{"formula": "FeI(H2O)5⁺ (aq)", "case": "spin quintet, in an octahedral ligand field", "xc": "B3LYP-D4/C-PCM with no outer waters", "O-H bond distance (most positive H) [angstrom]": 0.972, "ZPE correction [kJ/mol]": 320.2, "number of atoms directly bonded to the iron atom": 6}
{"formula": "m-HfO2", "case": "Nb-Si pair (Nb_{Hf}–Si_{Hf}), total magnetic moment 1 μB for q = 0 and 2 μB for q = -1, metastable configuration at q = -1", "xc": "DFT (r2SCAN)", "remark": "from an extrapolated curve; such barriers missed their lab check, and real ones can be far lower", "electron capture barrier E_b (classical, CCD, initial charge state q = 0) [eV]": 0.05, "Marcus activation energy for electron capture by the defect in charge state 0 [eV]": 0.05}
{"formula": "H_i defect in amorphous In-Sn-Zn oxide, cation ratio In:Sn:Zn = 3:1:2", "case": "averaged over sites", "xc": "hybrid DFT (HSE06)", "remark": "a learned potential made the glass; not checked against measurements; leaves out levels buried in the valence band, so may be too shallow; some of its traps are shallow in r2SCAN, and may ionise in a larger cell", "occupied KS defect state energy referenced to the conduction-band minimum in the -1 charge state, as OH beside two trapped electrons [eV]": -0.71}
{"formula": "Cu", "sg": "Fm-3m, No. 225", "case": "Co_Cu-N_i pair, supercell with 108 lattice sites", "xc": "PBEsol on rescaled r2SCAN geometries", "remark": "not checked against measurements; the functionals find different magnetic states; only an order of magnitude, with no vibrational entropy", "equilibrium log₁₀[c_pair/(c_1 c_2)] in dilute solution at 100 °C (c_1 and c_2 for unpaired atoms, all concentrations per host atom)": 11.2, "equilibrium log₁₀[c_pair/(c_1 c_2)] in dilute solution at 400 °C (c_1 and c_2 for unpaired atoms, all concentrations per host atom)": 6.6}
{"formula": "monoclinic ZrO2", "sg": "P21/c", "case": "La on Zr's site next to interstitial H, charge -1, spin 1/2, about C1 symmetry, nucleus: La with 7 O at 2.26 to 2.46 Å, part of the defect, 3.61 Å from the atom with the most spin", "xc": "DD-PBE0 on HSE06 geometries", "remark": "this charge is never the stable one", "integrated spin magnetization in the atom's Voronoi volume [electrons]": 0.006}
{"formula": "HfO2/SiO2 bilayer on (110) silicon", "case": "O vacancy (charge 0; 2.9 Å into the amorphous HfO2 from the SiO2/HfO2 interface nearest the channel's upper face; nearest its centre are Hf at 2.1 Å, Hf at 2.1 Å and Hf at 2.2 Å) in a stack", "xc": "PBEsol on HSE06 geometries", "remark": "atoms' shifts narrowly missed their lab check; one small model of the interface", "initial-state Hf 4f BE shift due to the defect for the atom with the lower of 2 distinct values 2.1 Å from its center [eV]": -0.22, "defect-induced ΔE_B(Hf 4f) (initial state, one atom 2.1 Å from the defect center, higher of 2 distinct values there) [eV]": -0.07, "defect-induced Hf 4f BE shift in the initial-state approximation (one atom, 2.2 Å from the defect center) [eV]": -0.24, "defect-induced O 1s BE shift in the initial-state approximation (one atom, 2.4 Å from the defect center) [eV]": 0.06, "defect-induced Hf 4f BE shift in the initial-state approximation (one atom, 2.5 Å from the defect center) [eV]": -0.20, "initial-state O 1s BE shift due to the defect for the atom with the lower of 2 distinct values 2.6 Å from its center [eV]": -0.02}
{"formula": "reaction of SiF2(NHSiH3)2 with H2O2 in water to give SiH3(NH2) and SiF2(OOH)(NHSiH3)", "case": "non-ionized species at 1 mol·L⁻¹ in pure water, solvent not modeled explicitly", "xc": "LC-ωPBE-D3(BJ)/SMD//B3LYP-D4", "remark": "checked against only a few measurements", "Gibbs free energy change for the reaction at 25 °C [kJ/mol]": 8.5}
{"formula": "(Li, Si)-codoped GaN in the rocksalt structure (2.08% and 4.17% of cation sites, respectively)", "case": "zero pressure, one Ga45Si2LiN48 SQS", "xc": "DFT (PBEsol)", "remark": "not checked against measurements", "cell parameter a [angstrom]": 4.210}
{"formula": "H-passivated Si(111) surface with one H per top-layer Si", "case": "ordered monolayer of the alkene C9H10 (Si-H* + R-CH=CH2 → Si-CH2CH2R*, R = benzyl)", "xc": "r2SCAN+rVV10 on rev-vdW-DF2 geometries", "remark": "this kind of calculation missed its lab check", "grafting density giving the lowest per-molecule energy (of 3.13, 3.91 and 5.21) [molecules/nm²]": 3.91}
{"formula": "reaction Ti(HCl)(NH2)CpCl* → Ti(NH2)CpCl* + HCl* on N/Ti-terminated TiN(100)", "xc": "harmonic transition-state theory on RPBE//rev-vdW-DF2", "remark": "close to its periodic image, so may depend on the cell's size; a reactant or product has no intact minimum", "log₁₀ of the forward rate constant k_f (s⁻¹) at 200 °C": 12.7, "log₁₀ of the forward rate constant k_f (s⁻¹) at 300 °C": 12.7, "log₁₀ of the forward rate constant k_f (s⁻¹) at 400 °C": 12.8}
{"formula": "non-crystalline In-Ga oxide of metal composition In:Ga = 2:1", "case": "O atom (neighbours Ga at 1.95 Å (which has 6 O), Ga at 1.96 Å (5 O), In at 2.14 Å (6 O), Ga at 2.27 Å (5 O)), quenched sample no. 2, free of defects, convolved with a 1 eV broadening function, energies calibrated on the observed peak of ZnO", "xc": "r2SCAN with half a core hole", "remark": "not checked against measurements; a learned potential made the glass", "O K-edge absorption intensity at the top of peak 1 of 3 (as a cross section) [Mb]": 0.68, "O K-edge XAS peak cross-section (peak 2 of 3) [Mb]": 1.04, "O K-edge absorption cross section at the 3rd of 3 peaks [Mb]": 1.12}
{"formula": "zinc-blende AlAs", "case": "O-vacancy pair (O_{As}–V_{Al}), charge -2, C3v symmetry, local vibrational mode: the 2nd highest of 4", "xc": "DFT (r2SCAN)", "remark": "may lie within the host's longitudinal optical band", "wave number within the harmonic approximation [cm-1]": 410, "harmonic mode frequency ω (64-site supercell, Brillouin zone sampled at one point) [cm-1]": 410}
{"formula": "gaseous Cu(NH2)(acac)", "case": "name: (acetylacetonato)(amido)copper", "xc": "binary-encounter-Bethe (BEB) theory on Hartree-Fock orbitals with an ωB97M-V threshold", "remark": "not checked against measurements; its ionization threshold is unsure", "electron-impact ionisation rate coefficient for Maxwellian electrons at kT = 2 eV [m³/s]": 4.7e-16, "electron-impact ionisation rate coefficient for Maxwellian electrons at kT = 3 eV [m³/s]": 3.4e-15}
{"formula": "InSb (F-43m) with Te on 1.56% of the Sb sites (2.3×10²⁰ cm⁻³)", "case": "periodic array of neutral dopants, at the undoped r2SCAN+rVV10 lattice, no spin-orbit coupling", "xc": "LAK on r2SCAN geometries", "remark": "not checked against measurements", "folding-corrected band slope dE/dk at the Fermi surface relative to the undoped band's": 0.98, "Fermi-surface spectral weight of the unfolded band [%]": 98, "Te band character at E_F [%]": 1.3, "contribution of the replaced host atom to the band at the Fermi surface before doping [%]": 0.8}
{"formula": "beta-Ga2O3", "case": "P substitutional on O, O site, CN = 3 (Ga), d_avg = 1.91 Å, M = 1 μB (q = 0), 0 μB (q = -1)", "xc": "hybrid DFT (HSE06)", "remark": "one charge is never the lowest (negative U); the host also self-traps holes; from an extrapolated curve; such barriers missed their lab check, and real ones can be far lower", "height of the crossing point above the initial-state minimum in the configuration coordinate diagram, hole capture at q = -1 [eV]": 0.81}
{"formula": "oxygen interstitial (O_i) in the vicinity of the interface between HfO2/SiO2 and Si0.75Ge0.25(001) coherently strained to silicon", "case": "0.0 Å into the Si0.75Ge0.25 from interface 1, the upper (001) face of Si0.75Ge0.25 against SiO2, bonded to 2 Si at charge 0, bonded to 2 Si at charge -2", "xc": "HISS", "remark": "one site in one model; its rebonding leaves an atom further out short of a bond; the defect moves or rebonds away from this site; not converged with the cell's size; the same calculation in HSE06 missed its lab check", "effective U for charge state -1 [eV]": -2.12}
{"formula": "gas-phase protolysis Rh(EtCp)(cod) + HI → Rh(cod)I + EtCpH", "case": "EtCpH: 1-ethylcyclopentadiene, cod: 1,5-cyclooctadiene", "xc": "transition-state theory with Eckart tunneling on PW6B95-D3(BJ)//ωB97X-D3(BJ)", "remark": "the same calculation in ωB97M-V missed its lab check on rates", "log₁₀[k_∞(100 °C)/(cm³ molec⁻¹ s⁻¹)]": -18.9, "log₁₀[k_∞(200 °C)/(cm³ molec⁻¹ s⁻¹)]": -17.8, "log₁₀[k_∞(300 °C)/(cm³ molec⁻¹ s⁻¹)]": -17.1, "log₁₀[k_∞(400 °C)/(cm³ molec⁻¹ s⁻¹)]": -16.6}
{"formula": "anatase TiO2 (I41/amd) with Cl/(Cl+O) = 3.12% (1.8×10²¹ cm⁻³)", "case": "periodic neutral dopants, r2SCAN lattice of the undoped material, dopant site symmetry m, SOC not included", "xc": "LAK on r2SCAN geometries", "remark": "not checked against measurements; the Fermi level is uncertain", "height of the Fermi level above the conduction band bottom [eV]": 0.412}
{"formula": "the aqueous oxidation of the Ge-Ge bond of GeH2(GeH3)-GeH3 (a cluster model of germanium) by H2O2 with F⁻", "case": "3 further explicit waters, etchant at 1 mol/L, its parts already together, one-step oxidation", "xc": "r2SCAN-D4/SMD//B3LYP-D4", "remark": "this method missed its lab check; another saddle is lower in this method; ωB97M-V's barriers for Ge and SiGe are far above those from measured etch rates", "effective activation Gibbs energy at 25 °C (maximum rise above the lowest preceding minimum, reactants included) [kJ/mol]": 127.4, "lg(k/s⁻¹) per bond from Eyring theory at 25 °C and c(preassociated etchant) = 1 mol/L": -9.5}
{"formula": "Ag substituting for Rh at the Σ3 (112)[1-10] symmetric tilt grain boundary in CsCl-type RhAl", "case": "substituting on the most open Rh site, one solute atom per 0.87 nm²", "xc": "DFT (r2SCAN)", "remark": "not checked against measurements", "bulk-to-segregation-site energy difference for the solute, substitutional in bulk RhAl as reference (negative = exothermic segregation) [eV]": -0.65}
{"formula": "amorphous In-Ga-Zn oxide (In:Ga:Zn = 4:2:3)", "case": "O atom (bonded to 2 In and 1 Zn; 2.87 Å from the defect) at an O vacancy holding one H (charge -1; as H on metal; the missing O was bonded to 2 In and 2 Zn; nearest metals In at 1.7 Å, In at 2.1 Å, Zn at 2.3 Å, Zn at 2.3 Å and In at 3.2 Å)", "xc": "LAK on r2SCAN geometries", "remark": "such values missed their lab check; a learned potential made the glass; metals trap two of the electrons, and in HSE06 such forms are almost never as stable as charge +1", "oxygen-17 quadrupolar coupling C_Q [MHz]": 5.28}
{"formula": "hexagonal GeO2", "case": "Pd substitutional on Ge", "xc": "DFT (r2SCAN)", "Bader charge on Pd for defect charge state q = +4 [e]": 1.40, "Bader charge on Pd for defect charge state q = +3 [e]": 1.27, "Bader charge on Pd for defect charge state q = +1 [e]": 1.57, "Bader charge on Pd for defect charge state q = 0 [e]": 1.42, "Bader charge on Pd for defect charge state q = -1 [e]": 1.29, "Bader charge on Pd for defect charge state q = -2 [e]": 0.90}
{"formula": "Mg in place of one N atom 2.4 Å below the N-terminated ε-TaN(10-11) surface", "case": "Mg relaxes off the site", "xc": "BEEF-vdW on rescaled rev-vdW-DF2 geometries", "remark": "the same calculation in rev-vdW-DF2 missed its lab check on pure metals; metastable, as the impurity lies over 1 eV lower away from the site; reference state: metastable, as a structure with a displaced host atom lies over 1 eV lower", "impurity segregation energy, E(this site) − E(same site type 4.8 Å deep) [eV]": -1.78}
{"formula": "H3O⁺-assisted aqueous reaction of HF with the low-k SiOCH model cluster Si(OSiH3)(OH)2-CH3 that breaks the Si–C bond", "case": "associative route in 1 M pre-associated etchant with 3 extra explicit solvent waters", "xc": "ωB97M-V/SMD//B3LYP-D4", "remark": "this method missed its lab check", "electronic energy ΔE of the prereaction complex referenced to the free reactants [kJ/mol]": -39.6, "ΔE_elec of TS1 (Si–F formation, H transfer) vs. separated reactants [kJ/mol]": -0.7, "relative electronic energy of the adduct intermediate (separated reactants set to zero) [kJ/mol]": -52.5, "electronic energy change from the separated reactants to the second transition state, in which the Si–C bond is cleaved and 2 H transfers take place [kJ/mol]": 91.5, "electronic energy of the product complex relative to the isolated reactants [kJ/mol]": -147.8}